{"compound": "Ta2Co3Al3", "space_group": "P-4m2", "system": "Fe substituting for Co (next to 6 Al, 2 Co and 4 Ta), 1 in 12", "method": "hybrid DFT (HSE06)", "remark": "doubtful: the cell isn't fully relaxed", "DOS near E_F (about ±0.4 eV) [states/eV per atom]": 0.282, "spin polarization near E_F [%]": -12.77, "cell spin magnetic moment [Bohr magnetons]": 27.71, "highest spin magnetic moment among all atomic sites [Bohr magnetons]": 3.312}
{"compound": "Sc2Pd2Ge", "space_group": "C2/c", "method": "hybrid DFT (HSE06)", "DOS near E_F (about ±0.4 eV) [states/eV per atom]": 0.366}
{"compound": "orthorhombic Ba5Ca", "space_group": "Amm2", "system": "neutral barium on the calcium site (Ba_Ca), supercell size: 36 atoms", "method": "DFT-PBEsol", "DOS near E_F (about ±0.4 eV) [states/eV per atom]": 1.614}
{"compound": "tetragonal RbMnP", "space_group": "P4/nmm", "system": "neutral missing manganese atom (V_Mn), supercell size: 24 atoms", "method": "hybrid DFT (HSE06)", "DOS near E_F (about ±0.4 eV) [states/eV per atom]": 0.336, "spin polarization near E_F [%]": 26.30}
{"compound": "monoclinic Ba2Pt3", "space_group": "C2/c", "system": "neutral platinum self-interstitial (Pt_i), supercell size: 30 atoms", "method": "hybrid DFT (HSE06)", "DOS near E_F (about ±0.4 eV) [states/eV per atom]": 0.239}
{"compound": "Ti2Ag", "space_group": "I4/mmm", "method": "DFT (LDA)", "DOS near E_F (about ±0.4 eV) [states/eV per atom]": 0.849}
{"compound": "TaTi2SnSe8", "space_group": "P3m1", "system": "Bi substituting for Ti (site 2 of 2), 16.7% Bi", "method": "HSE06+D3(BJ)", "DOS near E_F (about ±0.4 eV) [states/eV per atom]": 0.207}
{"compound": "orthorhombic Mg6Ir", "space_group": "Cmcm", "system": "neutral missing iridium atom (V_Ir), supercell size: 42 atoms", "method": "mBEEF", "DOS near E_F (about ±0.4 eV) [states/eV per atom]": 0.420}
{"compound": "orthorhombic TaWCo3Ni3", "space_group": "Amm2", "method": "SG4", "DOS near E_F (about ±0.4 eV) [states/eV per atom]": 0.702}
{"compound": "orthorhombic Ca5Pd2Ge", "space_group": "Fmmm", "system": "neutral missing palladium atom (V_Pd) (site 2 of 2), supercell size: 32 atoms", "method": "r2SCAN+SOC", "DOS near E_F (about ±0.4 eV) [states/eV per atom]": 0.538}
{"compound": "orthorhombic Hf2Zn3Ga", "space_group": "Pmm2", "system": "aluminum incorporated on the zinc sublattice (Al_Zn) (next to 2 Ga and 1 Zn), substitution level 1/18", "method": "DFT-PBEsol", "DOS near E_F (about ±0.4 eV) [states/eV per atom]": 0.424}
{"compound": "triclinic Hf3Zr3CN3", "space_group": "P1", "method": "DFT-PBEsol", "DOS near E_F (about ±0.4 eV) [states/eV per atom]": 0.542}
{"compound": "tetragonal ScZrRuGa", "space_group": "P4mm", "system": "neutral interstitial oxygen atom (O_i), supercell size: 32 atoms", "method": "DFT-PBEsol", "DOS near E_F (about ±0.4 eV) [states/eV per atom]": 0.413}
{"compound": "rhombohedral La4Ni3Pb4", "space_group": "R3", "system": "potassium incorporated on the lanthanum sublattice (K_La) (7-fold site), substitution level 1/12", "method": "optB88-vdW", "DOS near E_F (about ±0.4 eV) [states/eV per atom]": 0.731}
{"compound": "hexagonal VWRu6", "space_group": "P-6m2", "system": "neutral tungsten on the ruthenium site (W_Ru) (site 2 of 2), supercell size: 24 atoms", "method": "AM05", "DOS near E_F (about ±0.4 eV) [states/eV per atom]": 1.001}
{"compound": "monoclinic Sn5Ge9Si2", "space_group": "Cm", "system": "neutral tin on the germanium site (Sn_Ge) (site 7 of 9), supercell size: 48 atoms", "method": "DFT (r2SCAN)", "DOS near E_F (about ±0.4 eV) [states/eV per atom]": 0.075}